DFT results

- Al5N2PAs2 (Cm, monoclinic): LDA (remark: doubtful) conduction-band effective mass 0.36 m_e
- PtPdSr2O6 (P312, trigonal): LDA conduction-band effective mass 1.63 m_e
- Ag6As2O6SeS (R3, rhombohedral): r2SCAN conduction-band effective mass 0.24 m_e
- MnRb2CsO4 (I-4, tetragonal): r2SCAN conduction-band effective mass 1.42 m_e